Computed values

[B3LYP] cubic zinc telluride (remark: of the electrons alone, at long wavelengths): refractive index = 2.76, birefringence = 0.000 [experiment: refractive index = 2.7 (n_infinity, electronic long-wavelength limit)]
[RPBE] chalcopyrite zinc silicon diphosphide (remark: of the electrons alone, at long wavelengths): refractive index = 3.22, birefringence = 0.0216 [experiment: refractive index = 3.31 (at 600 nm, in the basal plane, 300 K), size of the birefringence = 0.0065 (at 2066 nm, 77 K)]